DFT results

compound	symmetry	system	experiment	method	bulk modulus B_0 [GPa]
RbCl	Fm-3m	on the lattice of KCl	unstrained RbCl (rock salt, Fm-3m): bulk modulus = 16.16 GPa (300 K, adiabatic, from single-crystal elastic constants, ultrasonic pulse)	PBEsol	35
Mg2CdZnO4	#123	-	-	PBEsol	160
Ta3NbC4	#65	-	-	PET-OMat-S (machine-learned potential)	310
CdHgS2	#115	-	-	r²SCAN	59
zinc-blende CdTe	F-43m	-	bulk modulus = 42.5 GPa (zincblende, ultrasonic)	CHGNet 0.3.0 (machine-learned potential)	27
Re2Si	I4/mmm	-	-	PET-OMAD-S (machine-learned potential)	301
NaAgSe	#129	-	-	MACE-MPA-0 (machine-learned potential)	32
hexagonal close-packed magnesium	-	starting from hexagonal close packing	bulk modulus = 36.9 GPa (hexagonal, single crystal, 0 K, Reuss value from single-crystal elastic constants)	EAM (force field)	37